{"formula": "CrRh3 (11-20)", "sg": "P-6m2", "case": "thickness t = 5.3 Å", "xc": "HSE03", "remark": "doubtful: it includes the strain energy of another functional's geometry", "surface energy γ [J m-2]": 2.70}
{"formula": "Fe3SnGe", "sg": "R-3m", "case": "(10-11) surface, 17.0 Å film", "xc": "PBEsol", "surface energy γ [J m-2]": 1.48}